r2SCAN on HSE06 geometries gives the complex formed by silicon replacing gallium and calcium replacing gallium in wurtzite gallium nitride in P6_3mc, no. 186 (charge +1, spin 1/2, about C1 symmetry, nucleus: N with 3 Ga at 1.96 to 1.98 Å and 1 Ca at 2.26 Å, with the most spin) a quadrupole coupling eQVzz/h of ¹⁴N of 2.80 MHz and a net spin on the atom (in its Voronoi cell) of 0.642 electrons. r2SCAN on HSE06 geometries gives the complex formed by titanium replacing aluminum and germanium replacing aluminum in wurtzite aluminum nitride in P6_3mc, no. 186 (charge -1, spin 1/2, about Cs symmetry, nucleus: N with 3 Al at 1.80 to 2.00 Å and 1 Ti at 1.88 Å, 1.88 Å from the atom with the most spin) a quadrupole coupling eQVzz/h of ¹⁴N of 0.95 MHz and a net spin on the atom (in its Voronoi cell) of -0.011 electrons.